DFT results

Q: What does DFT (LDA) give for TaTe2 (space group R-3m) (+3% uniaxial strain along [11-20])?
A: The electronic DOS in a window of about ±0.2 eV centered on the Fermi energy is 0.651 states/eV per atom, the Fermi velocity averaged over the Fermi surface is 4.798 10⁵ m/s, the strain energy is 7.447 meV/atom and the uniaxial tensile stress (negative in compression) is 2.988 GPa.